initially clean buckled-dimer Si(100)-p(2×2) with 10.2 Cl atoms added per nm², one impact of a neutral 5 eV H atom, polar angle 0°, aim 0.1 Å from highest Si, trajectory clearing Cl at 1.0 Å above the top by 1.85 Å and Si at the top by 0.10 Å, T<sub>slab</sub> = 0 K / r2SCAN molecular dynamics (remark: one trajectory, not a mean) / final KE of the retained atoms (t = 80 fs) 0.23 eV / net potential energy gained by the end of the 80 fs simulation 0.26 eV / cumulative energy removed by heat-bath damping at the end of the run (t = 80 fs) 0.00 eV
fluorinated m-HfO<sub>2</sub>(-111) slab with F coverage of 18.3 nm⁻², one impact of a neutral 50 eV Ar atom, incident normally, aim point 0.1 Å from the uppermost atom, F, path passing F 1.8 Å above the top at 0.08 Å and Hf at the top at 0.69 Å, slab at 0 K / r2SCAN molecular dynamics (remark: one trajectory, not a mean) / final KE of the retained atoms (t = 529 fs) 4.01 eV / net potential energy gained by the end of the 529 fs simulation 12.81 eV / cumulative energy removed by heat-bath damping at the end of the run (t = 529 fs) 14.03 eV